First-principles data

formula & system & functional & remark & Al 2p3/2 CLS relative to the substrate component [eV] & initial-state term of ΔE$_B$(Al 2p3/2) relative to the substrate line [eV] & final-state component of the Al 2p3/2 CLS (referenced to the substrate line) [eV] \\
\hline
bare amorphous Al2O3 & surface Al atom (bonded to 4 O; 2.4 Å below the adsorbate-free surface's top heavy atom) beside reacted HfCl4 (split into Cl3Hf (on Al and O) and Cl (on Al)), coverage 0.90 per nm² & r2SCAN ΔSCF on r2SCAN+rVV10 geometries & its lab check passed, but had no case like this; one small patch, and a learned potential made the glass; other products may be lower & 0.42 & 0.38 & 0.04 \\